Computed values

| crystal | space group | case | method | remark | result |
|---|---|---|---|---|---|
| monoclinic BiO2 (bismuth dioxide) | C2/c | p-type carriers | r2SCAN+SOC | - | highest power factor normalised by the relaxation time at 300 K 21 ×10¹⁰ W/(m K² s); highest power factor normalised by the relaxation time at 600 K 28 ×10¹⁰ W/(m K² s); highest power factor normalised by the relaxation time at 900 K 29 ×10¹⁰ W/(m K² s) |
| orthorhombic HfO4Sn | Cmmm | conduction-band electrons | HSE06+SOC | - | highest power factor normalised by the relaxation time at 300 K 2.5 ×10¹⁰ W/(m K² s); highest power factor normalised by the relaxation time at 600 K 6.9 ×10¹⁰ W/(m K² s); highest power factor normalised by the relaxation time at 900 K 12 ×10¹⁰ W/(m K² s) |
| tetragonal Ba2OTe | P4/nmm | p-type carriers | r2SCAN+SOC | - | highest power factor normalised by the relaxation time at 300 K 12 ×10¹⁰ W/(m K² s); highest power factor normalised by the relaxation time at 600 K 33 ×10¹⁰ W/(m K² s); highest power factor normalised by the relaxation time at 900 K 50 ×10¹⁰ W/(m K² s) |
| hexagonal Sr5(PO4)3F (strontium fluorapatite) | P6_3/m | conduction-band electrons | HSE06+SOC | - | highest power factor normalised by the relaxation time at 300 K 2.9 ×10¹⁰ W/(m K² s); highest power factor normalised by the relaxation time at 600 K 7.8 ×10¹⁰ W/(m K² s); highest power factor normalised by the relaxation time at 900 K 14 ×10¹⁰ W/(m K² s) |
| orthorhombic AsCaNSr2 | Imma | conduction-band electrons | r2SCAN+SOC | The undoped crystal's own electrons and holes change the coefficient by 10 μV/K or more up to 10¹⁸ per cm³ at 900 K, and the second set's often at heavier doping and lower temperature too. Those values hang on the gap, and on giving electrons and holes the same relaxation time. r2SCAN usually makes a gap too narrow. HSE06 gives these bands a gap of 1.09 eV | highest power factor normalised by the relaxation time at 300 K with a Seebeck coefficient of magnitude no less than 100 microvolts per K 2.1 ×10¹⁰ W/(m K² s); highest power factor normalised by the relaxation time at 600 K with a Seebeck coefficient of magnitude no less than 100 microvolts per K 6.0 ×10¹⁰ W/(m K² s); highest power factor normalised by the relaxation time at 900 K with a Seebeck coefficient of magnitude no less than 100 microvolts per K 21 ×10¹⁰ W/(m K² s) |
| monoclinic SeS (selenium monosulfide) | C2 | p-type carriers | r2SCAN+SOC | - | highest power factor normalised by the relaxation time at 300 K 11 ×10¹⁰ W/(m K² s); highest power factor normalised by the relaxation time at 600 K 30 ×10¹⁰ W/(m K² s); highest power factor normalised by the relaxation time at 900 K 45 ×10¹⁰ W/(m K² s) |
| Cu2HgSiTe3S | Cm | holes | HSE06+SOC | - | highest power factor normalised by the relaxation time at 300 K with a Seebeck coefficient of magnitude no less than 100 microvolts per K 3.2 ×10¹⁰ W/(m K² s); highest power factor normalised by the relaxation time at 600 K with a Seebeck coefficient of magnitude no less than 100 microvolts per K 25 ×10¹⁰ W/(m K² s) |
| trigonal Cu2InO4Sc | P-3m1 | conduction-band electrons | HSE06+SOC | - | highest power factor normalised by the relaxation time at 300 K 3.4 ×10¹⁰ W/(m K² s); highest power factor normalised by the relaxation time at 600 K 8.7 ×10¹⁰ W/(m K² s); highest power factor normalised by the relaxation time at 900 K 14 ×10¹⁰ W/(m K² s) |
| tetragonal B4Ir4La | P4_2/n | p-type carriers | r2SCAN+SOC | The undoped crystal's own electrons and holes change the coefficient by 10 μV/K or more up to 10²¹ per cm³ at 300 K, up to 10²¹ at 600 K and up to 10²¹ at 900 K, and the second set's often at heavier doping and lower temperature too. Those values, of which some even have their sign reversed, hang on the overlap, and on giving electrons and holes the same relaxation time. r2SCAN can close a real gap. HSE06 gives these bands no gap | highest power factor normalised by the relaxation time at 300 K 0.18 ×10¹⁰ W/(m K² s); highest power factor normalised by the relaxation time at 600 K 0.64 ×10¹⁰ W/(m K² s); highest power factor normalised by the relaxation time at 900 K 1.9 ×10¹⁰ W/(m K² s) |
| orthorhombic MoNNa3O3 | Pmn2_1 | conduction-band electrons | HSE06+SOC | - | highest power factor normalised by the relaxation time at 300 K 8.7 ×10¹⁰ W/(m K² s); highest power factor normalised by the relaxation time at 600 K 18 ×10¹⁰ W/(m K² s); highest power factor normalised by the relaxation time at 900 K 21 ×10¹⁰ W/(m K² s) |
| monoclinic PSbSr2Zn | P2_1/m | p-type carriers | HSE06+SOC | - | highest power factor normalised by the relaxation time at 300 K 3.4 ×10¹⁰ W/(m K² s); highest power factor normalised by the relaxation time at 600 K 8.9 ×10¹⁰ W/(m K² s); highest power factor normalised by the relaxation time at 900 K 15 ×10¹⁰ W/(m K² s) |
| orthorhombic ZnCrO4 (zinc chromate) | Cmcm | p-type carriers | r2SCAN+SOC | - | highest power factor normalised by the relaxation time at 300 K with a Seebeck coefficient of magnitude no less than 100 microvolts per K 5.7 ×10¹⁰ W/(m K² s) |